r2SCAN+rVV10 run on amorphous SiO₂ (4.1 OH/nm²), etch step (*O)2Si(OH)2 + HF(g) → (*O)2SiF(OH) + H2O(g) (HF replacing OH), starting geometry around one Si atom: Si-O bonds of 1.60, 1.63, 1.64 and 1.64 Å, in a cell of 1.45 nm² (remark: this method missed its lab check on barriers; one patch of a glass that a learned potential made; one site of one small amorphous model; the surface is metastable, as it has a lower form) finished: forward activation barrier starting from the adsorbed reactant = 0.83 eV, TS energy relative to separated reactants = 0.21 eV, reverse activation barrier relative to the adsorbed products = 0.65 eV
r2SCAN+rVV10 run on Si(111) with a full layer of H, one on each top Si atom, etch step (*Si)3SiCl + HCl(g) → (*Si)2SiCl2 + *SiH (HCl breaking the Si-Si back bond), 1.15 nm² supercell (remark: this method missed its lab check on barriers; a higher saddle may lie on the way; a lower path may exist; other bonds change too) finished: forward activation barrier starting from the adsorbed reactant = 2.01 eV, TS energy relative to separated reactants = 1.84 eV, reverse barrier from an intermediate = 1.78 eV
r2SCAN+rVV10 run on β-Si₃N₄(0001) slab capped with 6.0 NH₂/nm² and 6.0 NH/nm², etch step (*N)2GeF2 + H2O(g) → (*N)GeF2(OH) + *NH (H2O breaking the Ge-N back bond; once the site has reacted with 1 HF; Ge in place of the reacting Si atom; the site also has a dative bond to *NH2), cell area 1.50 nm² (remark: this method missed its lab check on barriers; a higher saddle may lie on the way) finished: E(TS) − E(adsorbed reactants) = 1.16 eV, barrier height relative to the separated reactants = 0.49 eV, reverse activation energy = 0.88 eV
r2SCAN+rVV10 run on Si0.5Ge0.5(100)-(2×1), with one H on each dimer atom, etch step H2O2(g) → H2O (near the surface, with no covalent bond to it) + O (on the site's neighbour Si and a further Ge), with the surface's Si-Ge parted (the first reaction of H2O2 near the Si-Si back bond of (*Ge)(*GeH)(*Si)SiH), at a site with one Si that starts bonded to Si at 2.36, Si at 2.36, Si at 2.39 and Ge at 2.41 Å, 1.22 nm² cell (remark: this method missed its lab check on barriers; another bond may react more easily; one random arrangement of the alloy) finished: E(TS) − E(adsorbed reactants) = 0.70 eV, barrier height relative to the separated reactants = 0.39 eV, reverse activation energy = 4.63 eV, Ea,overall (largest value of later-state energy minus earlier-state energy) = 0.70 eV